{"formula": "D019 yttrium trialuminide", "case": "-3.6% biaxial strain in the (0001) plane", "xc": "PBEsol", "remark": "doubtful", "density of states within about 0.2 eV of the Fermi level [states/eV per atom]": 0.457, "energy relative to the unstrained cell [meV/atom]": 22.19}
{"formula": "InSbSTe2", "sg": "R3m", "case": "on the lattice of BiSbSTe2", "xc": "PBEsol", "density of states within about 0.2 eV of the Fermi level [states/eV per atom]": 0.483}
{"formula": "GeSi3C3Sn", "sg": "P3m1", "case": "at 12 GPa", "xc": "TPSS", "density of states within about 0.2 eV of the Fermi level [states/eV per atom]": 0.180}
{"formula": "Al2Cr3TiC2", "sg": "P3m1", "case": "+2.25% shear strain between [1-100] and [11-20]", "xc": "PBEsol", "density of states within about 0.2 eV of the Fermi level [states/eV per atom]": 0.600, "energy relative to the unstrained cell [meV/atom]": 2.513, "shear stress [GPa]": 3.119}
{"formula": "vanadium nitride", "sg": "P6_3/mmc", "case": "+1% biaxial strain in the (0001) plane", "xc": "RPBE", "density of states within about 0.2 eV of the Fermi level [states/eV per atom]": 0.402, "mean Fermi velocity [10⁵ m/s]": 2.856}
{"formula": "AuCu3-type YSn3", "sg": "Pm-3m", "xc": "r2SCAN", "remark": "doubtful", "density of states within about 0.2 eV of the Fermi level [states/eV per atom]": 0.465}
{"formula": "VTa4N5", "sg": "P-6m2", "case": "+0.8% biaxial strain in the (0001) plane", "xc": "PBE", "density of states within about 0.2 eV of the Fermi level [states/eV per atom]": 0.071}
{"formula": "Ti5Se4", "sg": "I4/m", "xc": "PBE", "density of states within about 0.2 eV of the Fermi level [states/eV per atom]": 0.752}
{"formula": "hcp iron", "case": "-1.5% uniaxial strain along [11-20]", "xc": "r2SCAN", "remark": "doubtful", "density of states within about 0.2 eV of the Fermi level [states/eV per atom]": 1.194, "mean Fermi velocity [10⁵ m/s]": 3.752}
{"formula": "Co2CO", "sg": "P-6m2", "xc": "PBE", "density of states within about 0.2 eV of the Fermi level [states/eV per atom]": 0.951, "mean Fermi velocity [10⁵ m/s]": 1.644, "spin polarisation near the Fermi level [%]": -85.42, "largest spin moment on one atom [μB]": 0.985}
{"formula": "AlB3N2As2", "sg": "R3m", "xc": "PBEsol", "density of states within about 0.2 eV of the Fermi level [states/eV per atom]": 0.040}
{"formula": "Nb2CS", "sg": "P63/mmc", "case": "on the lattice of Zr2CS", "xc": "optB86b-vdW", "density of states within about 0.2 eV of the Fermi level [states/eV per atom]": 0.482}
{"formula": "Pb4C3Ge", "sg": "P-4m2", "case": "+3% biaxial strain in the (001) plane", "xc": "PBEsol", "density of states within about 0.2 eV of the Fermi level [states/eV per atom]": 0.212, "mean in-plane stress, positive in tension [GPa]": 2.690}
{"formula": "manganese bismuth", "sg": "P6_3/mmc", "case": "+2.4% biaxial strain in the (0001) plane", "xc": "rVV10", "density of states within about 0.2 eV of the Fermi level [states/eV per atom]": 0.469, "mean Fermi velocity [10⁵ m/s]": 5.386, "spin polarisation near the Fermi level [%]": 7.30, "largest spin moment on one atom [μB]": 3.510, "mean in-plane stress, positive in tension [GPa]": 2.125, "observed": "unstrained MnBi (low-temperature phase (LTP), P63/mmc): ordered moment = 3.8 μB (for Mn, low temperature, approximate, neutron scattering)"}
{"formula": "NbSi4C3Ge2", "sg": "P3m1", "xc": "GFN1-xTB (tight binding)", "density of states within about 0.2 eV of the Fermi level [states/eV per atom]": 0.569}
{"formula": "cobalt monosilicide", "sg": "Pmmn", "xc": "PBEsol", "density of states within about 0.2 eV of the Fermi level [states/eV per atom]": 0.721, "mean Fermi velocity [10⁵ m/s]": 2.640, "spin polarisation near the Fermi level [%]": 13.92, "largest spin moment on one atom [μB]": 0.357}
{"formula": "Fe2RuScO6", "sg": "R3", "xc": "PBE", "density of states within about 0.2 eV of the Fermi level [states/eV per atom]": 0.428, "spin polarisation near the Fermi level [%]": -77.51, "largest spin moment on one atom [μB]": 3.609}
{"formula": "zirconium nitride", "sg": "P6_3/mmc", "xc": "PBEsol", "density of states within about 0.2 eV of the Fermi level [states/eV per atom]": 0.265}
{"formula": "Li2InPTe", "sg": "P4/mmm", "xc": "PW91", "density of states within about 0.2 eV of the Fermi level [states/eV per atom]": 0.254}
{"formula": "CoRh", "sg": "P-6m2", "case": "-1.2% biaxial strain in the (10-10) plane", "xc": "vdW-DF", "density of states within about 0.2 eV of the Fermi level [states/eV per atom]": 1.129, "mean Fermi velocity [10⁵ m/s]": 3.549, "spin polarisation near the Fermi level [%]": -27.57, "largest spin moment on one atom [μB]": 1.914, "energy relative to the unstrained cell [meV/atom]": 4.789, "mean in-plane stress, positive in tension [GPa]": -4.593}
{"formula": "InTa2C", "sg": "P6_3/mmc", "xc": "PW91", "density of states within about 0.2 eV of the Fermi level [states/eV per atom]": 0.427}
{"formula": "La2FeAlO6", "sg": "R-3", "xc": "TPSS", "density of states within about 0.2 eV of the Fermi level [states/eV per atom]": 0.465, "spin polarisation near the Fermi level [%]": -100, "largest spin moment on one atom [μB]": 0.864}
{"formula": "Sn2Au3Pd3", "sg": "Pmm2", "xc": "SCAN", "density of states within about 0.2 eV of the Fermi level [states/eV per atom]": 0.373}
{"formula": "NbLiNaO2", "sg": "P3m1", "xc": "WC", "density of states within about 0.2 eV of the Fermi level [states/eV per atom]": 0.355}